Compound; System; Theory; Remark; Maximum recoil energy of any Al target atom [eV]; Maximum recoil energy of any O target atom [eV]
bare a-Al2O3; one impact of a neutral 25 eV Ar atom, θ_i = 0°, aim point 0.1 Å off the centre of the largest gap between the top atoms, impact parameters 0.60 Å to O (1.6 Å below the top) and 1.78 Å to Al (1.7 Å below the top), T = 0 K; r2SCAN molecular dynamics; "the total energy wasn't well conserved; one trajectory, not a mean; a learned potential made the glass"; 1.75; 8.40